First-principles data

formula; symmetry; functional; formation energy [eV per atom]
trigonal LiPbCoF6; P321, #150; PBE+U; -2.6
LiAgCl2; R-3m; r²SCAN+D3(BJ); -1.4